DFT results

Compound & Symmetry & Case & Theory & Result \\
\hline
BaPdS2 & Cmcm & -2% biaxial strain in the (001) plane & SevenNet-0 (machine-learned potential) & mean atomic volume 25 Å³ per atom \\
PdFe$_4$ & C2/m, No. 12 & - & r²SCAN & net magnetization 2.3 μB/atom \\